Task: estimate the r2SCAN0 result for titania(B) (space group #12).
Answer: calculated minimum direct energy gap 5.794 eV
Measurements on TiO2 (anatase, I41/amd) find a smallest direct gap of 3.5 eV.